Calculations on the complex formed by substitutional nitrogen and the hydrogen interstitial (N$_{Ge}$–H$_{i}$) in Ge (germanium) (at the measured lattice, charge 0, atom: Ge with 3 Ge at 2.42 to 2.43 Å and 1 N at 3.10 Å, 2.0 Å from the defect) with r2SCAN meta-GGA yield a ground-state Bader charge of Ge of -0.12 e and a defect-induced change in the Bader charge on germanium of -0.12 e.